Calculated properties

formula	space group	case	method	remark	result
Ti₂MnS₄	C2/m	-	PET-OMat-S (machine-learned potential)	without LO-TO splitting	highest zone-center phonon 359 cm⁻¹
InGa2B2Sb5	R3m	-	PBEsol	-	volume 25.1 Å³ per atom
SnPbSe₂	P1̄	phosphorus at the selenium position (next to 2 Pb and 4 Sn), substituted fraction x = 1/12	r2SCAN	-	calculated gap between filled and empty levels 0.000 eV
Rb2TiBr4I2	C2/m	(010) surface, 11.2 Å film	AM05	-	ionization energy 5.71 eV
PtRuHfSi₂	I4̄m2	neutral ruthenium on the platinum site, calculated in a cell of 45 atoms	TASK	-	density of states within about 0.4 eV of the Fermi level 0.330 states/eV per atom
InAg₂Sc	Fm3̄m	neutral indium on the silver site, relative to the pure elements, supercell of 64 atoms	r2SCAN	doubtful	formation energy 0.14 eV
(110) Pd₅MnMg₄ surface	P4/mmm	t_film = 4.3 Å	HSE06	not the ground state	magnetic moment 0.49 μB per atom
Pt₂Ti	Immm	-	PBEsol	without LO-TO splitting	highest zone-center phonon 228 cm⁻¹
CoMnTiGe	F4̄3m	neutral manganese on the germanium site, calculated in a cell of 32 atoms	PBEsol	doubtful	net spin moment of the cell 2.999 μB; largest spin moment on one atom 2.276 μB
La3Tl4Sn2	C2/m	-	TM	-	volume 29.4 Å³ per atom
SnZrHf₂S₈	Pm	-	TM	-	calculated band gap 0.67 eV
HgCd₂SSe₂	P3m1	antimony at the selenium position (next to 1 Cd and 3 Hg), substituted fraction x = 1/8	GAM	-	substitution energy 1.31 eV
(100) HfCu₂S₃ surface	P2₁/m	t_film = 6.0 Å	HSE12s+SOC	-	electron affinity 3.81 eV
CrInCs₂I₃Cl₃	Fmm2	-	LDA	-	largest spin moment on one atom 3.283 μB
Ga5N3P2	R3m	neutral P-on-Ga antisite (site 3 of 5), 30-atom cell, from the pure elements	LDA	doubtful: it includes the strain energy of another functional's geometry	formation energy 1.34 eV
ZrTiPd2Cu2Al2	P-4m2	V substituting for Ti, 1 in 4	HSE06	-	density of states within about 0.4 eV of the Fermi level 0.286 states/eV per atom
(101̄0) Cu₂Ti surface	P6₃/mmc	t_film = 8.3 Å	HSE12	-	work function 3.64 eV
SnAgYTe₃	P2₁/m	neutral tellurium vacancy (next to 2 Sn and 3 Y), relative to the pure elements, supercell of 24 atoms	SOGGA11	doubtful: it includes the strain energy of another functional's geometry	formation energy 3.17 eV
TiSiC2	Pmc21	-	PET-MAD-S 1.6 (machine-learned potential)	doubtful: the cell is unstable against strain in DFT	bulk modulus 148 GPa
Ti3TaGa2C2	P3m1	(11-20) surface, 7.6 Å film	r2SCAN	-	surface energy 2.62 J/m²
La8AgGa2	P-1	neutral Ga interstitial, 33-atom cell, from the pure elements	PET-OMat-S (machine-learned potential)	doubtful: a label or description may not fit the structure that was computed	formation energy -0.64 eV
Fe5Co	P-3m1	(11-20) surface, 4.0 Å film	r2SCAN	-	density of states within about 0.2 eV of the Fermi level 0.856 states/eV per atom; spin polarisation near the Fermi level -65.93 %; largest spin moment on one atom 2.980 μB
(110) CoRh₂Se₆ surface	C2/m	t_film = 14.3 Å	HSE06	doubtful: it includes the strain energy of another functional's geometry	surface energy 1.20 J/m²
Ta3Nb4Mn	P4/mmm	(110) surface, 6.8 Å film	HSE06	-	spin polarisation near the Fermi level -14.84 %; largest spin moment on one atom 4.039 μB
CdHgTe2	Pm	neutral Cd vacancy (site 1 of 3), 24-atom cell, from the pure elements	LAK	doubtful: it includes the strain energy of another functional's geometry	formation energy 2.35 eV
Rh₃YB₂	P6/mmm	chlorine at the boron position, substituted fraction x = 1/12	r2SCAN	-	lattice constant a 5.400 Å; lattice constant c 3.243 Å; change in volume per atom 4.053 %
Ru2NiCu5	P3m1	(11-20) surface, 6.4 Å film	PBEsol	-	work function 4.67 eV
CdI₂ (cadmium(II) iodide)	P3̄m1	tellurium at the iodine position (site 2 of 5), substituted fraction x = 1/30	HSE06+D3(BJ)	doubtful: it includes the strain energy of another functional's geometry	substitution energy 2.31 eV
RuV₈	I4/mmm	-	N12	doubtful: it includes the strain energy of another functional's geometry	formation energy -0.14 eV per atom
Ga₂Pt₂CaBa	P3̄m1	hafnium at the calcium position, substituted fraction x = 1/4	r2SCAN	-	lattice constant a 4.455 Å; lattice constant c 7.982 Å; mean distance from the doped site to its 12 nearest neighbours 2.942 Å; change in volume per atom -2.628 %
ScCoBN	P4/nmm	neutral O interstitial, 32-atom cell, from the pure elements	PBEsol	-	formation energy 1.14 eV
RbK5P2	P3m1	(11-20) surface, 11.3 Å film	PBEsol	doubtful: the gap is so narrow that the bands may be crossed or inverted	calculated smallest direct gap 0.095 eV